In3ScO6 in R3, using the In3AlO6 cell parameters by RPBE (remark: doubtful) => hole effective mass (harmonic mean over directions) 1.964 m0
ordered Sn0.25Ge0.75S0.25Se0.75 in Pm by DFT (LDA) => hole effective mass (harmonic mean over directions) 0.305 m0
ordered SrHf0.5Ti0.5O3 in P4/m, (001) plane strained biaxially by +1.5%, remaining dimensions unchanged by DFT-PBE => hole effective mass (harmonic mean over directions) 1.284 m0, elastic strain energy 5.889 meV per atom, average in-plane normal stress (+ tensile, − compressive) 5.018 GPa
SrSnBr4 in P4/nmm, under an applied pressure of 3 GPa by r2SCAN+rVV10 => hole effective mass (harmonic mean over directions) 0.853 m0